Simulation summary

| crystal | system | method | remark | result |
|---|---|---|---|---|
| amorphous HfO2 with 6.7 OH per nm² | reaction [C2H4S2]H* + Hf(NMe2)4 → [C2H4S2]Hf(NMe2)3* + HNMe2 (Hf(NMe2)4 = tetrakis(dimethylamido)hafnium) at a full inhibitor layer of 1,2-ethanedithiol (bound by ethanedithiol + OH* → C2H5S2* + H2O; 3.3 per nm²), 1.19 nm² cell, gas at 10 Pa | transition-state theory on r²SCAN+rVV10 | not checked against measurements; one patch of a glass that a learned potential made; with estimated vibrations | kB T² d ln k/dT for the reaction from the adsorbed state at 250 °C 0.26 eV; log10 of the prefactor of the reaction from the adsorbed state in s⁻¹ at 250 °C 13.1; log k (base 10, k in s⁻¹) for the surface reaction from the adsorbed state at 250 °C 10.6; log10(k_−1/s⁻¹) for the reverse step at 250 °C 7.9; log10 of the fraction of impinging molecules that react at 250 °C -2.2 |
| bare Mo(110) | reaction [C4H9O3P]H* + MoF6 → [C4H9O3P]MoF5* + HF at a full inhibitor layer of butylphosphonic acid (bound by BuPO3H2 → PC4H10O3* + ½ H2; 5.9 per nm²), less one molecule per cell,, 1.54 nm² cell, gas at 10 Pa | transition-state theory on optB88-vdW//r²SCAN+rVV10 | not checked against measurements; each molecule is taken to wait as the bound ion; from a constrained structure, not a true saddle; the adsorbed precursor is ionized, so this holds only at about one per cell; the reference layer relaxed to a lower form; the top may be a constrained point on the way into the layer; with estimated vibrations | kB T² d ln k/dT for the reaction from the adsorbed state at 400 °C 1.64 eV; log k (base 10, k in s⁻¹) for the surface reaction from the adsorbed state at 400 °C -0.1 |
| w-CoO(0001) with a bridging OH density of 5.7 × 10¹⁴ cm⁻² (Co native oxide model) | reaction SiMe2(NMe2)2 → SiMe2(NMe2)* + NMe2* (SiMe2(NMe2)2 = bis(dimethylamino)dimethylsilane), cell footprint 1.40 nm², gas pressure set to 10 Pa | transition-state theory on r²SCAN+rVV10 | this method missed its lab check on sticking probabilities; includes a rearrangement of the surface | kB T² d ln k/dT for the reaction from the adsorbed state at 250 °C 0.83 eV; log10 of the prefactor of the reaction from the adsorbed state in s⁻¹ at 250 °C 14.8; log k (base 10, k in s⁻¹) for the surface reaction from the adsorbed state at 250 °C 6.9; lg(rf / s⁻¹) per site, reverse reaction excluded, T = 250 °C -1.1 |
| W(110), with half a layer of O in threefold hollows (2×1) | reaction Ru(EtCp)2 → C14H17Ru* + H* (by C-H scission, on the surface's metal atoms; Ru(EtCp)2 = bis(ethylcyclopentadienyl)ruthenium) at a full inhibitor layer of butanethiol (bound by BuSH → C4H9S* + ½ H2; 5.3 per nm²), 1.70 nm² cell, gas at 10 Pa | transition-state theory on optB88-vdW//r²SCAN+rVV10 | not checked against measurements; from a constrained structure, not a true saddle; with estimated vibrations | kB T² d ln k/dT for the reaction from the adsorbed state at 250 °C 6.41 eV; log k (base 10, k in s⁻¹) for the surface reaction from the adsorbed state at 250 °C -48.2; log10 of the fraction of impinging molecules that react at 250 °C -59.7 |
| Ru(0001), with a quarter layer of O in hcp hollows (2×2) | reaction HfCl4 → HfCl3* + Cl* at a full inhibitor layer of aniline (bound by aniline → C6H6N* + ½ H2; 4.0 per nm²), 1.76 nm² cell, gas at 10 Pa | transition-state theory on optB88-vdW//r²SCAN+rVV10 | not checked against measurements; an inhibitor lifts off the surface, over an unknown barrier; from a constrained structure, not a true saddle; includes a rearrangement of the surface; the inhibitors move aside, over an unknown barrier; the top may be a constrained point on the way into the layer; with estimated vibrations | kB T² d ln k/dT for the reaction from the adsorbed state at 250 °C 1.03 eV; log k (base 10, k in s⁻¹) for the surface reaction from the adsorbed state at 250 °C 2.8; lg(rf / s⁻¹) per site, reverse reaction excluded, T = 250 °C -5.8 |
| amorphous MoO3 with 4.1 OH per nm² (a model of molybdenum's native oxide), carrying the product of O-H* + MoO2(acac)2 → O-MoO2(acac)* + Hacac | reaction MoO2(acac)* + H2 → MoHO2* + Hacac, cell footprint 1.46 nm², gas pressure set to 10 Pa | transition-state theory on rev-vdW-DF2//r²SCAN+rVV10 | not checked against measurements; from a constrained structure, not a true saddle; one patch of a glass that a learned potential made; the precursor's own reaction is doubtful; with estimated vibrations | kB T² d ln k/dT for the reaction from the adsorbed state at 250 °C 1.42 eV; log k (base 10, k in s⁻¹) for the surface reaction from the adsorbed state at 250 °C -2.4; log10 of the fraction of impinging molecules that react at 250 °C -16.6 |
| Cu2O(100) with 5.6 bridging OH per nm² (a model of copper's native oxide), carrying the product of Mo(cht)(CO)3 → Mo(cht)(CO)2* + CO | reaction Mo(cht)(CO)2* + H2 → Mo(cht)(CO)2(H2) (which leaves the surface), cell footprint 1.43 nm², gas pressure set to 10 Pa | transition-state theory on rev-vdW-DF2//r²SCAN+rVV10 | not checked against measurements; the reference surface relaxed to a lower form | kB T² d ln k/dT for the reaction from the adsorbed state at 250 °C 0.80 eV; log k (base 10, k in s⁻¹) for the surface reaction from the adsorbed state at 250 °C 3.8; log10(k_−1/s⁻¹) for the reverse step at 250 °C 8.5; −kB d ln k_des/d(1/T) of the gaseous product at 250 °C 0.54 eV; common logarithm of k_des in s⁻¹ for the volatile product at 250 °C 12.4; log10 of the fraction of impinging molecules that react at 250 °C -8.8 |
| a-Al₂O₃ with 7.2 F/nm² | reaction Ru(tmm)(CO)3 → Ru(tmm)(CO)2* + CO (Ru(tmm)(CO)3 = tricarbonyl(trimethylenemethane)ruthenium) at a full inhibitor layer of aniline (bound by aniline → aniline*; 0.9 per nm²), cell footprint 1.11 nm², gas pressure set to 10 Pa | transition-state theory on optB88-vdW//r²SCAN+rVV10 | not checked against measurements; an unconfirmed saddle; one patch of a glass that a learned potential made; the slab has a lower form; with estimated vibrations | kB T² d ln k/dT for the reaction from the adsorbed state at 250 °C 1.78 eV; log k (base 10, k in s⁻¹) for the surface reaction from the adsorbed state at 250 °C -4.4; log10(k_−1/s⁻¹) for the reverse step at 250 °C 10.3; log10 of the fraction of impinging molecules that react at 250 °C -14.6 |
| TiN (100), bare | reaction C2H5S* + H2 → EtSH + H* at a full inhibitor layer of ethanethiol (bound by EtSH → C2H5S* + ½ H2; 5.0 per nm²), cell footprint 1.78 nm², gas pressure set to 10 Pa | transition-state theory on rev-vdW-DF2//r²SCAN+rVV10 | r2SCAN+rVV10 missed its lab check on layers' densities and losses; from a constrained structure, not a true saddle; with estimated vibrations | kB T² d ln k/dT for the reaction from the adsorbed state at 250 °C 0.88 eV; log k (base 10, k in s⁻¹) for the surface reaction from the adsorbed state at 250 °C 5.5; log10 of the fraction of impinging molecules that react at 250 °C -13.2 |
| clean Cu(111) | reaction Si(NCO)4 → Si(NCO)3* + NCO*, cell footprint 0.88 nm², gas pressure set to 10 Pa | transition-state theory on r²SCAN+rVV10 | this method missed its lab check on sticking probabilities; a higher saddle may lie on the way; an unconfirmed saddle | kB T² d ln k/dT for the reaction from the adsorbed state at 250 °C 1.04 eV; log10 of the prefactor of the reaction from the adsorbed state in s⁻¹ at 250 °C 11.4; log k (base 10, k in s⁻¹) for the surface reaction from the adsorbed state at 250 °C 1.4; log10(k_−1/s⁻¹) for the reverse step at 250 °C -0.2; lg(rf / s⁻¹) per site, reverse reaction excluded, T = 250 °C -5.0 |
| Si(100)-(2×1) with one Si–NH₂ and one Si–H per dimer and all Si–NH₂ sites along the same edge of the row | reaction [C4H9S]* + HfCl4 → Cl* + [C4H9S]HfCl3 at a full inhibitor layer of butanethiol (bound by BuSH + NH2* → C4H9S* + NH3; 3.4 per nm²), less one molecule per cell,, cell footprint 1.18 nm², gas pressure set to 10 Pa | transition-state theory on r²SCAN+rVV10 | not checked against measurements; an unconfirmed saddle; with estimated vibrations | kB T² d ln k/dT for the reaction from the adsorbed state at 250 °C 1.42 eV; log10 of the prefactor of the reaction from the adsorbed state in s⁻¹ at 250 °C 13.1; log k (base 10, k in s⁻¹) for the surface reaction from the adsorbed state at 250 °C -0.6; log10(k_−1/s⁻¹) for the reverse step at 250 °C 6.9; log10 of the fraction of impinging molecules that react at 250 °C -5.4 |
| clean Ge(100)-p(2×2) with buckled dimers | reaction PH2(tBu) → PH(tBu)* + H* (PH2(tBu) = (tert-butyl)phosphine), cell footprint 1.28 nm², gas pressure set to 10 Pa | transition-state theory on r²SCAN+rVV10 | this method missed its lab check on sticking probabilities; a lower path may exist | kB T² d ln k/dT for the reaction from the adsorbed state at 250 °C 0.79 eV; log10 of the prefactor of the reaction from the adsorbed state in s⁻¹ at 250 °C 12.7; log k (base 10, k in s⁻¹) for the surface reaction from the adsorbed state at 250 °C 5.0; log10(k_−1/s⁻¹) for the reverse step at 250 °C 2.6; lg(rf / s⁻¹) per site, reverse reaction excluded, T = 250 °C 4.3 |
| uncovered WC(0001) terminated by W | reaction Ru(EtCp)2 → C14H17Ru* + H* (by C-H scission; Ru(EtCp)2 = bis(ethylcyclopentadienyl)ruthenium) at a full inhibitor layer of (dimethylamino)trimethylsilane (bound by SiMe3(NMe2) → SiC4H12N* + CH3*; 1.1 per nm²), cell footprint 0.88 nm², gas pressure set to 10 Pa | transition-state theory on optB88-vdW//r²SCAN+rVV10 | not checked against measurements; an unconfirmed saddle; crowded by its periodic images; with estimated vibrations | kB T² d ln k/dT for the reaction from the adsorbed state at 250 °C 0.57 eV; log k (base 10, k in s⁻¹) for the surface reaction from the adsorbed state at 250 °C 7.9 |
| OCH₃-functionalized α-cristobalite SiO₂(101) (4.9 groups nm⁻²) | reaction C-H* + RuO4 → C-(RuO4·H)*, cell footprint 1.63 nm², gas pressure set to 10 Pa | transition-state theory on ωB97M-V//r²SCAN+rVV10 | r2SCAN+rVV10 missed its lab check on sticking probabilities; its electronic state is in doubt | kB T² d ln k/dT for the reaction from the adsorbed state at 250 °C 0.88 eV; log k (base 10, k in s⁻¹) for the surface reaction from the adsorbed state at 250 °C 2.6; log10(k_−1/s⁻¹) for the reverse step at 250 °C -18.8; log10 of the fraction of impinging molecules that react at 250 °C -9.3 |
| bare Ir(111) | reaction Ru(tmm)(CO)3 → C7H5O3Ru* + H* (by C-H scission; Ru(tmm)(CO)3 = tricarbonyl(trimethylenemethane)ruthenium) at a full inhibitor layer of aniline (bound by aniline → aniline*; 1.3 per nm²), less one molecule per cell,, 1.59 nm² cell, gas at 10 Pa | transition-state theory on r²SCAN+rVV10 | not checked against measurements; with estimated vibrations | kB T² d ln k/dT for the reaction from the adsorbed state at 250 °C 0.06 eV; log10 of the prefactor of the reaction from the adsorbed state in s⁻¹ at 250 °C 13.1; log k (base 10, k in s⁻¹) for the surface reaction from the adsorbed state at 250 °C 12.5; log10(k_−1/s⁻¹) for the reverse step at 250 °C 9.2; log10 of the fraction of impinging molecules that react at 250 °C 0.0 |
| hydroxylated m-ZrO₂(-111) with 4.5 bridging OH/nm² | reaction Ru(C6H6)(chd) → Ru(C6H6)* + chd (Ru(C6H6)(chd) = (benzene)(1,3-cyclohexadiene)ruthenium), cell footprint 1.33 nm², gas pressure set to 10 Pa | transition-state theory on HSE06-D3(BJ)//r²SCAN+rVV10 | r2SCAN+rVV10 missed its lab check on sticking probabilities; a lower path may exist | kB T² d ln k/dT for the reaction from the adsorbed state at 250 °C 2.04 eV; log k (base 10, k in s⁻¹) for the surface reaction from the adsorbed state at 250 °C -6.9; log10(k_−1/s⁻¹) for the reverse step at 250 °C 6.0; log10 of the fraction of impinging molecules that react at 250 °C -14.5 |
| a-Ta₂O₅ (4.7 OH nm⁻²) bearing O-Ru(dmpd)* from O-H* + Ru(dmpd)2 → O-Ru(dmpd)* + Hdmpd | reaction Ru(dmpd)* + H2 → RuH* + Hdmpd, cell footprint 1.27 nm², gas pressure set to 10 Pa | transition-state theory on rev-vdW-DF2//r²SCAN+rVV10 | not checked against measurements; one patch of a glass that a learned potential made; the precursor's own reaction is doubtful; the reference surface relaxed to a lower form; the saddle covers only part of the step; the slab has a lower form | kB T² d ln k/dT for the reaction from the adsorbed state at 250 °C 0.22 eV; log k (base 10, k in s⁻¹) for the surface reaction from the adsorbed state at 250 °C 10.4; log10(k_−1/s⁻¹) for the reverse step at 250 °C 13.0; lg(rf / s⁻¹) per site, reverse reaction excluded, T = 250 °C 2.4 |
| hydroxylated wurtzite ZnO(0001) (5.6 bridging OH/nm²) | reaction [C4H9S]* + MoO2Cl2 → Cl* + [C4H9S]MoO2Cl at a full inhibitor layer of butanethiol (bound by BuSH + OH* → C4H9S* + H2O; 5.5 per nm²), less one molecule per cell,, cell footprint 1.44 nm², gas pressure set to 10 Pa | transition-state theory on optB88-vdW//r²SCAN+rVV10 | not checked against measurements; from a constrained structure, not a true saddle; the polar slab has an unscreened field; the top may be a constrained point on the way into the layer; with estimated vibrations | kB T² d ln k/dT for the reaction from the adsorbed state at 400 °C 0.77 eV; log k (base 10, k in s⁻¹) for the surface reaction from the adsorbed state at 400 °C 5.3; log10 of the fraction of impinging molecules that react at 400 °C -8.4 |
| amorphous Si3N4 with 4.3 NH2 and 4.3 NH per nm², carrying the product of N-H* + Ru(acac)2(CO)2 → N-Ru(acac)(CO)2* + Hacac | reaction Ru(acac)(CO)2* + H2 → RuH(CO)2* + Hacac, cell footprint 2.33 nm², gas pressure set to 10 Pa | transition-state theory on r²SCAN+rVV10 | not checked against measurements; its edge-sharing tetrahedra may be unusually reactive; one patch of a glass that a learned potential made; the precursor's own reaction is doubtful; the slab has a lower form | kB T² d ln k/dT for the reaction from the adsorbed state at 250 °C 0.93 eV; log10 of the prefactor of the reaction from the adsorbed state in s⁻¹ at 250 °C 12.5; log k (base 10, k in s⁻¹) for the surface reaction from the adsorbed state at 250 °C 3.5; log10(k_−1/s⁻¹) for the reverse step at 250 °C 8.5; log10 of the fraction of impinging molecules that react at 250 °C -8.3 |
| clean Pt(111) | reaction C2H5O* + H2O → EtOH + OH* at a full inhibitor layer of ethanol (bound by EtOH → C2H5O* + ½ H2; 4.2 per nm²), cell footprint 1.67 nm², gas pressure set to 10 Pa | transition-state theory on rev-vdW-DF2//r²SCAN+rVV10 | r2SCAN+rVV10 missed its lab check on layers' densities and losses; other bonds change too | kB T² d ln k/dT for the reaction from the adsorbed state at 250 °C 1.27 eV; log k (base 10, k in s⁻¹) for the surface reaction from the adsorbed state at 250 °C 1.1; log10(k_−1/s⁻¹) for the reverse step at 250 °C 5.6; −kB d ln k_des/d(1/T) of the gaseous product at 250 °C 0.63 eV; common logarithm of k_des in s⁻¹ for the volatile product at 250 °C 10.7; log10 of the fraction of impinging molecules that react at 250 °C -10.0 |
| clean Co(0001) | reaction CoCp2 → C10H9Co* + H* (by C-H scission; CoCp2 = bis(cyclopentadienyl)cobalt) at a full inhibitor layer of acetic acid (bound by AcOH → C2H3O2* + ½ H2; 6.8 per nm²), less one molecule per cell,, cell footprint 1.47 nm², gas pressure set to 10 Pa | transition-state theory on optB88-vdW//r²SCAN+rVV10 | not checked against measurements; its electronic state is in doubt; the inhibitors move aside, over an unknown barrier; with estimated vibrations | kB T² d ln k/dT for the reaction from the adsorbed state at 250 °C 1.19 eV; log k (base 10, k in s⁻¹) for the surface reaction from the adsorbed state at 250 °C -0.2 |
| bare β-Mo2N(001) | reaction HfCl4 → HfCl3* + Cl*, cell footprint 1.44 nm², gas pressure set to 10 Pa | transition-state theory on optB88-vdW//r²SCAN+rVV10 | r2SCAN+rVV10 missed its lab check on sticking probabilities; its electronic state is in doubt; r2SCAN+rVV10's magnetism here may be an artefact; the slab has a lower form | kB T² d ln k/dT for the reaction from the adsorbed state at 250 °C 0.84 eV; log k (base 10, k in s⁻¹) for the surface reaction from the adsorbed state at 250 °C 5.3; lg(rf / s⁻¹) per site, reverse reaction excluded, T = 250 °C 4.1 |
| (2×1)-reconstructed Si₀.₅Ge₀.₅(100) with each dimer atom capped by one H | reaction Si-H* + RuO4 → Si-(RuO4·H)*, cell footprint 1.22 nm², gas pressure set to 10 Pa | transition-state theory on r²SCAN+rVV10 | this method missed its lab check on sticking probabilities; a lower, reacted state exists; one random arrangement of the alloy | kB T² d ln k/dT for the reaction from the adsorbed state at 250 °C 0.08 eV; log10 of the prefactor of the reaction from the adsorbed state in s⁻¹ at 250 °C 12.4; log k (base 10, k in s⁻¹) for the surface reaction from the adsorbed state at 250 °C 11.7; log10(k_−1/s⁻¹) for the reverse step at 250 °C -10.9; log10 of the fraction of impinging molecules that react at 250 °C -0.5 |
| bare C54 TiSi₂(001) surface | reaction C6H6N* + H2 → aniline + H* at a full inhibitor layer of aniline (bound by aniline → C6H6N* + H*; 4.5 per nm²), cell footprint 1.57 nm², gas pressure set to 10 Pa | transition-state theory on r²SCAN+rVV10 | this method missed its lab check on layers' densities and losses; the slab has a lower form | kB T² d ln k/dT for the reaction from the adsorbed state at 250 °C 0.99 eV; log10 of the prefactor of the reaction from the adsorbed state in s⁻¹ at 250 °C 12.4; log k (base 10, k in s⁻¹) for the surface reaction from the adsorbed state at 250 °C 2.9; log10 of the fraction of impinging molecules that react at 250 °C -12.0 |
| bare cubic-phase TaN(100) with a distortion | reaction Ru(dmbd)(CO)3 → C9H9O3Ru* + H* (by C-H scission, on the surface's metal atoms; Ru(dmbd)(CO)3 = tricarbonyl(2,3-dimethylbutadiene)ruthenium), cell footprint 1.54 nm², gas pressure set to 10 Pa | transition-state theory on rev-vdW-DF2//r²SCAN+rVV10 | this method missed its lab check on sticking probabilities; a structure isn't fully relaxed; includes a rearrangement of the surface; its electronic state is in doubt; other bonds change too; the adsorbed molecule has a nearly broken bond; the ideal slab's distortion is peculiar to this cell; with estimated vibrations | kB T² d ln k/dT for the reaction from the adsorbed state at 250 °C 0.80 eV; log k (base 10, k in s⁻¹) for the surface reaction from the adsorbed state at 250 °C 5.9 |